At the LAK on r2SCAN geometries level, an H atom (of a hydroxyl; nearest O at 0.974 and 2.39 Å; its O has Ga at 1.94 Å (which has 4 O), Zn at 2.11 Å (4 O), In at 2.24 Å (6 O)) at interstitial H (charge +1; as a hydroxyl; nearest metals Ga at 2.3 Å, Zn at 2.6 Å, In at 2.6 Å, Zn at 3.1 Å and Zn at 3.4 Å) in amorphous InGaZnO4 of low density (5.24 g/cm³) (remark: such values missed their lab check, which had only other elements; a learned potential made the glass) shows a ²H QCC (C_Q) of 0.273 MHz and a quadrupolar asymmetry of 0.07.